DFT results

Task: estimate the optB86b-vdW result for a bilayer of α-In2Se3-type Ga2S3 (fourfold side up) on α-In2Se3-type Ga2S3 (fourfold side down) sliding from AbBcA BcAaB to AbBcA CaBbC stacking (stacking written from the bottom layer up, anion sites capitalized) (remark: not checked against measurements; this method probably binds layers somewhat too strongly).
Answer: interlayer binding energy (in AbBcA BcAaB stacking) 20.56 meV/Å²